Simulation summary

| formula | space group | method | mean bond length at the Li site for 3-fold coordination [Å] | mean bond length at the Na site for 3-fold coordination [Å] |
|---|---|---|---|---|
| Na7LiS4 | Pm, #6 | HSE06 | 2.592 | 2.829 |